Compound  Space group  System  Method  Remark  Result
BaRhCu2  R3m  (11-20) surface, 6.4 Å film  r2SCAN  -  density of states within about 0.2 eV of the Fermi level 0.541 states/eV per atom
tetragonal LaGa₂Al₂  I4/mmm, tetragonal  germanium replacing aluminum, 10% Ge-doped  r2SCAN  -  lattice constant a 4.293 Å; lattice constant c 11.05 Å; mean distance from the doped site to its 4 nearest neighbours 2.633 Å; change in volume per atom 0.454 %
trigonal SrMg₅P₄  P3̄m1, trigonal  neutral interstitial strontium, simulation box of 40 atoms  r2SCAN-L  -  computed widest gap near the Fermi level 1.380 eV; computed gap between filled and empty levels 0.000 eV
tetragonal WMo₂Al  P4₂/mmc, tetragonal  -  vdW-DF2  -  density of states within about 0.4 eV of the Fermi level 0.478 states/eV per atom
hexagonal SrMgSi₄  P6/mmm, hexagonal  -  MS2  -  density of states within about 0.4 eV of the Fermi level 0.416 states/eV per atom
Sc4TaN5  Immm  -  r2SCAN  -  volume 11 Å³/atom
hexagonal TiAg₂  P6/mmm, hexagonal  (101̄1) surface plane, slab thickness = 8.9 Å  rev-vdW-DF2  -  density of states within about 0.2 eV of the Fermi level 1.107 states/eV per atom
double perovskite MgSm₂IrO₆  -  (010) surface plane, slab thickness = 8.4 Å  PBEsol  -  largest spin moment on one atom 5.012 μB
trigonal Li₂PdBr₆  P3̄1m, trigonal  -  r2SCAN+D3(BJ)  -  mean electron effective mass 2.04 m_e
Ca₄GeS₅  -  (100) film, thickness: approx. 9 Å, indexing: ordered cell, substitution: Zn for outermost Ca  HSE06  -  computed smallest direct gap 3.377 eV
monoclinic PdNi₂Sn₄  C2/m, monoclinic  (001) surface plane, slab thickness = 15.2 Å  r2SCAN  -  work function 4.4 eV
trigonal Mg₄Sn₃Ge₃O₁₆  P3m1, trigonal  -  HSE06  -  computed widest gap near the Fermi level 4.206 eV; computed gap between filled and empty levels 4.206 eV
PtSe₄  -  palladium replacing platinum in a sheet, on 1 of 4 sublattice sites  PBEsol  -  work function 5.0 eV
monoclinic Hf₂Ti₃Ge₄  P2₁/c, monoclinic  (100) surface plane, slab thickness = 12.9 Å  r2SCAN+SOC  -  density of states within about 0.2 eV of the Fermi level 0.692 states/eV per atom
Zr2InAl  I4/mmm  -  HSE06  -  density of states within about 0.4 eV of the Fermi level 0.511 states/eV per atom
monoclinic HfZrS₂Te₂  C2/m, monoclinic  sheet, 2L  r2SCAN+D3(BJ)  -  density of states within about 0.2 eV of the Fermi level 0.108 states/eV per atom
orthorhombic MgAlGaGeN₄  Ima2, orthorhombic  -  r2SCAN  -  mean distance from Al to its 4 nearest neighbours 1.906 Å
ZnCu2Al2Te6  P1  -  LDA  doubtful: it includes the strain energy of another functional's geometry  energy of mixing from Zn3Al2Te6 and Cu3Al2Te6 in the R3 structure 9.051 meV/atom
tetragonal Be₄SeTe₃  P4̄m2, tetragonal  bismuth replacing tellurium (site 1 of 2), on 1 of 24 sublattice sites  LDA  doubtful: it includes the strain energy of another functional's geometry  substitution energy 2.3 eV
monoclinic SnGe₂SeTe₂  Cm, monoclinic  -  LDA  doubtful: the gap is so narrow that the bands may be inverted  hole mass (harmonic mean over directions) 0.160 m_e
KNbO3  P4mm  S substituting for O (next to 2 Nb), 1 in 24  r2SCAN  -  substitution energy 4.2 eV
monoclinic BiIn₃Se₆  P2₁/m, monoclinic  -  r2SCAN+rVV10  -  volume 27 Å³/atom
Fe2Pd  Fd-3m  neutral Pd-on-Fe antisite, 24-atom cell  rMS-RPBEl  -  density of states within about 0.4 eV of the Fermi level 0.655 states/eV per atom; spin polarisation near the Fermi level -31.59 %; net spin moment of the cell 43.99 μB; largest spin moment on one atom 2.842 μB
tetragonal YMnRuC₂  I4̄m2, tetragonal  cobalt replacing ruthenium, on 1 of 5 sublattice sites  PBEsol  doubtful  net spin moment of the cell 3.388 μB
MnGe  P6/mmm  (10-10) surface, 7.2 Å film  r2SCAN+rVV10  -  net magnetic moment 1.5 μB/atom
rhombohedral Cd₃Hg₂SeTe₄  R3m, rhombohedral  (112̄0) surface plane, slab thickness = 4.5 Å  N12-SX  -  ionization energy 5.5 eV
monoclinic Hg₇Se₂Te₅  Cm, monoclinic  neutral mercury vacancy (site 7 of 7), relative to the pure elements, supercell of 42 atoms  MACE-MPA-0+D3(BJ) (machine-learned potential)  -  formation energy 0.8 eV
hexagonal In₇Sn₃  P6₃mc, hexagonal  mercury replacing indium (6-fold site), on 1 of 28 sublattice sites  PBEsol  -  density of states within about 0.4 eV of the Fermi level 0.508 states/eV per atom
orthorhombic Ga₂AlN₃  C222₁, orthorhombic  (110) surface plane, slab thickness = 12.7 Å  r2SCAN  -  surface energy 3.7 J/m2
rhombohedral MgZn₆Te₇  R3m, rhombohedral  gallium replacing zinc (site 5 of 6), on 1 of 18 sublattice sites  r2SCAN  -  computed widest gap near the Fermi level 1.331 eV; computed gap between filled and empty levels 0.000 eV
HfTiSe4  Imma  neutral F interstitial, 24-atom cell  optB88-vdW  doubtful  net spin moment of the cell 0.146 μB; largest spin moment on one atom 0.046 μB
HgPb2Br4  C2/m  (110) surface, 8.4 Å film  PBEsol  -  surface energy 0.1 J/m2